Calculated properties

- [BiF3(H2O)2] (solvent: water), five-coordinate, distorted square pyramid, S = 0: B3LYP-D4/C-PCM with no outer waters shortest bond length from Bi to F 2.105 Å, longest bond length from Bi to F 2.145 Å, bond length from Bi to water 2.628 Å